First-principles data

AgCuHgSiSe4 (I-4) was studied in LDA (remark: without LO-TO splitting), where its highest phonon wavenumber at q = 0 (without LO–TO splitting) equals 399 cm⁻¹.